First-principles data

compound & space group & case & functional & remark & result & measured \\
\hline
AgAuCu$_{2}$Pd & C2/m, #12 & Au-197 Mossbauer data & r2SCAN & - & Au quadrupole splitting 0.58 mm/s; zz component of the Au electric-field-gradient tensor in its principal axis system 5.15 ×10²¹ V/m²; Au quadrupolar asymmetry parameter η$_{Q}$ 0.58 & - \\
Y4Si2O7S3 & I41/amd & electrons & HSE06 & - & Seebeck coefficient S at T = 600 K and doping concentration 1e+21 cm⁻³ -37 μV/K & - \\
NiSb (10$\bar{1}$1) [P6$_{3}$/mmc] on a LaAsTe (001) [Pnma] substrate & - & - & r2SCAN+rVV10 with HSE06 band edges & this method failed a lab check: a barrier's change between two metals on one substrate & barrier height Φ$_{Bp}$ 0.20 eV & - \\
hexagonal antiperovskite Ba$_{3}$NSb & - & Sb monovacancy (V$_{\mathrm{Sb}}$) & DD-RSH-CAM & further charges may be stable & charge-state transition level (2+/1+) referenced to the VBM 0.61 eV; charge-state transition level (2+/1+) under the CBM 0.88 eV; charge-state transition level (1+/0) referenced to the VBM 1.50 eV; charge-state transition level (1+/0) under the CBM 0.00 eV & - \\
CaCd2Sb2 & P-3m1 & 121Sb Mössbauer spectrum & r2SCAN+rVV10 & - & e²qQ for Sb -0.54 mm/s; zz component of the Sb electric-field-gradient tensor in its principal axis system 1.23 ×10²¹ V/m²; Sb quadrupolar asymmetry parameter η$_{Q}$ 0.00 & - \\
Ag$_{2}$O$_{5}$S$_{2}$Sc$_{2}$Sr$_{3}$ & I4/mmm, #139 & - & r2SCAN + SOC & - & intrinsic Seebeck coefficient at 900 K with DOS scattering -972 μV/K & - \\
LaIrSe3 & Pnma & - & r2SCAN & - & Ir quadrupolar coupling constant C$_{Q}$ (absolute value) 177 MHz; highest-frequency Ir NQR line 94.1 MHz & - \\
Ca2IrZn3 & P63/mmc & - & r2SCAN & - & zz component of the Ir electric-field-gradient tensor in its principal axis system -16.9 ×10²¹ V/m²; Ir quadrupolar asymmetry parameter η$_{Q}$ 0.00 & - \\
Al$_{2}$MgSe$_{4}$ & I$\bar{4}$2m, #121 & - & r2SCAN and r2SCAN+rVV10 & signs depend on the cell's orientation & optical-phonon contribution to the Pockels tensor element r$_{63}$ -0.11 pm/V; optical-phonon contribution to the Pockels tensor element r$_{41}$ -0.25 pm/V & - \\
SrCu2O2 & I41/amd & on the r2SCAN structure & G0W0 from HSE06 & - & calculated band gap 3.82 eV & band gap 3.3 eV (298 K) \\
SbTe & P$\bar{3}$m1, #164 & free carriers (electrons) & r2SCAN + SOC & The undoped crystal's own electrons and holes change the coefficient by 10 μV/K or more up to 10¹⁹ per cm³ at 300 K, up to 10²⁰ at 600 K and up to 10²⁰ at 900 K, and the second set's often at heavier doping and lower temperature too. Those values, of which some even have their sign reversed, hang on the overlap, and on giving electrons and holes the same relaxation time. r2SCAN can close a real gap. HSE06 gives these bands no gap & Seebeck coefficient S at T = 600 K and doping concentration 1e+19 cm⁻³ 47 μV/K & - \\
CoFeO$_{6}$Y$_{2}$ & C2/m, #12 & - & r2SCAN+U & - & effective density of states in the valence band at 300 K 3e+19 per cm³; splitting between the top valence band and the next same-spin band 0.28 eV; depth of the opposite-spin valence-band top below the VBM 0.34 eV & - \\
InNbO4 & C2/m & W on Nb's site, in the growth that favours it most & r2SCAN with HSE06 band edges & further charges may be stable & energy of formation for net charge +1 with the electron chemical potential at the VBM -3.28 eV; energy of formation for net charge 0 with the electron chemical potential at the VBM 0.82 eV & - \\
IrK$_{3}$Na$_{2}$O$_{6}$ & C2/m, #12 & - & r2SCAN & - & Curie temp. 90 K; magnon stiffness constant D 118 meV Å²; exchange stiffness 0.55 pJ/m & - \\
MgMnPd$_{14}$ & P4/mmm, #123 & - & r2SCAN + SOC & - & MAE per unit volume -0.14 MJ/m³; magnetic anisotropy ΔE -0.20 meV per magnetic atom & - \\
ZnH2Se2O8 & P21/c & at 300 K & r2SCAN & - & median lifetime of the phonons responsible for heat conduction 4.4 ps & - \\